DFT results

| Crystal | Space group | Case | Theory | Remark | Result | experiment |
|---|---|---|---|---|---|---|
| LiNi2Si | P6_3/mmc | - | SevenNet-l3i5 (machine-learned potential) | - | shear modulus (Hill average) 53.28 GPa; Young's modulus (Hill average) 140.5 GPa; elastic constant C11 246.2 GPa; elastic constant C12 115.8 GPa; elastic constant C13 78.53 GPa; elastic constant C33 161.3 GPa | - |
| AlAs3GaIn | P3m1 | - | GFN1-xTB (tight binding) | without LO-TO splitting | top optical phonon 326 cm⁻¹ | - |
| Ge2Si | I4/mmm | - | PBE | - | volume 18.7 Å³ per atom | - |
| ordered In0.75Ga0.25Se0.75S0.25 | P3m1 | (0001)-plane biaxial strain: -0.8% | PET-OMAD-S+D3(BJ) (machine-learned potential) | - | energy relative to the unstrained cell 1.024 meV/atom; mean in-plane stress, positive in tension -0.791 GPa | - |
| Ca2InO6Ta | P4/mmm | - | PBE | without LO-TO splitting | top optical phonon 795 cm⁻¹ | - |
| cubic perovskite potassium metaniobate | - | - | r2SCAN | - | density 4.682 g/cm³; mean distance to the nearest neighbour 2.164 Å; lattice constant a 3.997 Å; mean distance from the K site to its 12 nearest neighbours 2.826 Å | density = 4.634 g/cm³ (cubic perovskite, calculated from crystal structure), a = 4.022 Å (cubic, phase above 435 C) |
| ordered Ga0.25Al0.75Sb | Cm | - | HSE06@PBE | - | theoretical band gap 1.33 eV | - |
| Cu2S2Se2W | - | free-standing 2D crystal, isotropic in-plane strain of -1.6% | HSEsol | - | theoretical smallest direct gap 2.555 eV | - |
| In2MnO6Ti | P-6m2 | uniaxially strained by -2% along [11-20] | LDA | - | largest spin moment on one atom 3.120 μB; energy relative to the unstrained cell 3.005 meV/atom; uniaxial stress, positive in tension -3.933 GPa | - |
| Ru3NiSi8 | Cmmm | - | revPBE | doubtful: it relaxed to a cell whose proportions differ from the given one's by over 8% | energy of formation -0.24 eV per atom | - |
| NbWS3Se | P3m1 | +1.5% biaxial strain in the (0001) plane | rev-vdW-DF2 | - | density of states within about 0.2 eV of the Fermi level 0.476 states/eV per atom; energy relative to the unstrained cell 6.163 meV/atom; mean in-plane stress, positive in tension 3.521 GPa | - |
| T′-Nd2CuO4 | I4/mmm | - | LDA+U | doubtful: the cells may be in different spin or electronic states, so their differences needn't come from the stated change | net moment 0.83 μB per atom | - |
| Ba2O6SnTi | P4/mmm | under 16 GPa | LAK | doubtful | hole mass (harmonic mean over directions) 1.129 m_e | - |
| CaNi5SrZn5 | Cmm2 | uniaxially strained by +3% along [100] | MACE-MPA-0 (machine-learned potential) | - | volume 16.2 Å³ per atom | - |
| PdPt | P4/mmm | lattice parameters set to PdNi values | PET-OMat-S (machine-learned potential) | - | lowest optical phonon at the zone centre (negative if imaginary) 212.5 cm⁻¹ | - |
| In2Ga3As5 | R3m | - | PW91 | - | volume 26.5 Å³ per atom | - |